Calculated properties

substitutional zinc (Zn_Al) near the interface in an amorphous Al2O3-on-InGaZn4O7 stack, both layers amorphous, 0.9 Å deep in the a-Al2O3 layer measured from interface 2, bonded to 5 O by TASK (remark: one site in one model; one charge is only metastable; the glass itself may hold the carrier; involves a charge at which the stack's own anions bond to each other; not converged with the cell's size; the same calculation in HSE06 missed its lab check) => trap energy E_T − E_V for the +1/0 transition, with respect to the a-InGaZn4O7 valence band -0.36 eV
extra C atom at an interstitial site near the amorphous HfO2/amorphous InGaZn4O7 interface, in a-HfO2, 0.4 Å from interface 2, nearest neighbours 3 O (q = +4) and 2 O + 1 Zn (q = +2) by hybrid DFT (HSE06) (remark: one site in one model; one charge is only metastable; not converged with the cell's size; its depth differs with its charge; this method missed its lab check) => trap energy E_T − E_V for the +4/+3 transition, with respect to the a-InGaZn4O7 valence band 4.19 eV, separation between the amorphous InGaZn4O7 conduction-band edge and the +4/+3 trap level, E_C − E_t -1.71 eV, trap energy E_T − E_V for the +4/+3 transition, with respect to the a-HfO2 valence band 4.19 eV, separation between the amorphous HfO2 conduction-band edge and the +4/+3 trap level, E_C − E_t 1.36 eV, trap energy E_T − E_V for the +4/+2 transition, with respect to the a-InGaZn4O7 valence band 3.14 eV, separation between the amorphous InGaZn4O7 conduction-band edge and the +4/+2 trap level, E_C − E_t -0.67 eV